- ordered GaAlSTe1.5Se0.5 (P1, #1): MS2 (remark: doubtful: it includes the strain energy of another functional's geometry) mixing energy relative to GaAlSSe2 and GaAlSTe2 in the Cc structure 9.889 meV/atom